Computed values

compound  space group  case  functional  remark  calculated band gap [eV]  experimental value
rhombohedral ordered K0.5Na0.5Sr0.5Ca0.5Cl3  R3  on the lattice of KNaSrCaBr6  DFT-PBEsol  -  4.9  -
FeB-type manganese monoboride  Pnma  -  optPBE-vdW  -  0.0  band gap = 0 eV (a metal, no gap)
tetragonal W2CoPtNi2  P4mm  -  DFT-HSE06  -  0.0  -
cubic BaSrCaRuO6  F-43m  -  DFT (LDA)  not the ground state  0.0  -
15R-ZnS  R3m  +2.25% shear strain between [1-100] and [11-20]  DFT-HSE06  -  3.4  unstrained ZnS (cubic, F-43m): band gap = 3.8 eV (single crystal)
cubic Nb6MnAl  Pm-3  -  LAK  -  0.0  -
orthorhombic carbon dioxide  Pbcn  -  BEEF-vdW  -  6.4  -
monoclinic ordered In0.6Ga0.4N  C2/m  -  DFT-HSE06  -  1.5  -
rhombohedral IrTe6Br3  R-3c  -0.75% uniaxial strain along [0001]  HSE06@PBE  -  1.6  -
MnNiGe  P63/mmc  spins parallel  WC  -  0.0  -
cubic NaSrTiNbO6  F-43m  -  BEEF-vdW  -  1.7  -
BaMgAg2As2O8  P-3  -  mBJ  -  3.3  -
BiSeCl  P21/m  -  HSE06+D3(BJ)  -  1.7  -
SrZrO3  Pnma  +3% biaxial strain in the (100) plane, other dimensions held  DFT-HSE06  -  5.0  -
ZrPt2Se6  C2/m  -2.4% biaxial strain in the (001) plane  PBEsol0  -  1.7  -
CsLaSn2O6  P4/mmm  -0.5% uniaxial strain along [001]  r²SCAN+rVV10  -  1.7  -
monoclinic strontium peroxide  C2/c  +1.5% shear strain between [010] and [001]  M06-SX  -  5.6  -
monoclinic Mg2Sn3O8  C2/m  -  DFT-HSE06  -  4.2  -
HfNi2Si2  I4/mmm  -1.5% uniaxial strain along [100]  LAK  -  0.0  -
monoclinic HgPb2SnTe4  P2/m  -  DFT-HSE06  -  0.0  -
trigonal In4NPAs2  P3m1  at 4 GPa  DFT-r2SCAN  -  0.0  -
HfTi2GeO8  Cmmm  on the lattice of HfSn2GeO8  DFT-HSE06  -  3.2  -
ScHfCoZn  P4mm  spins ferromagnetic  DFT-r2SCAN  -  0.0  -
MgZrZn  P4/nmm  -  HISS  -  0.0  -
rhombohedral Ba3W2O9  R-3m  at 6 GPa  DFT-HSE06  -  4.3  -
tetragonal Sc2TiZnN  P4/mmm  -  DFT-HSE06  -  0.0  -
tetragonal La4Sc2O  I4/mmm  -  DFT (LDA)  -  0.0  -
C4H5ClN2O4  P21/c  at 6 GPa  optB86b-vdW  -  3.2  -
orthorhombic Pt5PdGe3  Amm2  -  vdW-DF2  -  0.0  -
rhombohedral ZnS2C2Se6F6  R-3  at 2 GPa  HSE06+D3(BJ)  -  0.4  -
cubic barium manganese tungstate  Fm-3m  at 10 GPa  r²SCAN-L  doubtful: the gap is so narrow that the bands may be crossed or inverted  0.1  -
Ga3AlPAs3  Pmm2  -  DFT-HSE06  -  1.9  -